Compound, Space group, System, Theory, Remark, Result
amorphous Si3N4 with 4.3 NH2 and 4.3 NH per nm², -, "reaction N-H* + Hf(NMe2)4 → N-Hf(NMe2)3* + HNMe2 (Hf(NMe2)4 = tetrakis(dimethylamido)hafnium) at a full inhibitor layer of hexafluoroacetylacetone (enol) (bound by Hhfac + NH2* → C5HO2F6* + NH3; 1.7 per nm²), 1.16 nm² cell, gas at 10 Pa", transition-state theory on r2SCAN+rVV10, not checked against measurements; its edge-sharing tetrahedra may be unusually reactive; one patch of a glass that a learned potential made; the slab has a lower form; with estimated vibrations, "activation energy for reaction out of the adsorbed state from the Arrhenius equation at 250 °C 1.83 eV; lg(A/s⁻¹) for the forward reaction of the adsorbed reactant, T = 250 °C 8.6; base-10 logarithm of the unimolecular rate constant from the adsorbed state in s⁻¹ at 250 °C -9.0; log10 of the fraction of impinging molecules that react at 250 °C -21.9"
the reaction TaI5(g) + 13/8 Si2H6(g) → TaSi2(s) + 5/4 SiI4(g) + 39/8 H2(g), -, -, r2SCAN+rVV10//rev-vdW-DF2, "this method missed its lab check, putting depositions too far uphill", "ΔEel for the reaction -1.90 eV; free energy of reaction, ΔGr, at 200 °C and a partial pressure of 1 bar for each gas -3.67 eV; free energy of reaction, ΔGr, at 300 °C and a partial pressure of 1 bar for each gas -3.99 eV; free energy of reaction, ΔGr, at 400 °C and a partial pressure of 1 bar for each gas -4.33 eV"
wurtzite aluminum nitride, P63mc, "Al_i center, lowest-energy configuration for each charge state", DD-r2SCAN, not checked against measurements, transition level ε(0/+1) measured from the VBM 5.62 eV; ∂(ε(+1/0) − E_VBM)/∂P 11 meV/GPa; d[EC − ε(+1/0)]/dP 33 meV/GPa
formation of Rh(SiH3)2(acac)(cod) from Rh(acac)(cod) and Si2H6 by gas-phase oxidative addition, -, "acac: acetylacetonate, cod: 1,5-cyclooctadiene", ωB97M-V//ωB97X-D3(BJ), -, Eckart tunneling correction factor for the highest transition state at 100 °C 1; Eckart tunneling correction factor for the highest transition state at 200 °C 1; Eckart tunneling correction factor for the highest transition state at 300 °C 1; Eckart tunneling correction factor for the highest transition state at 400 °C 1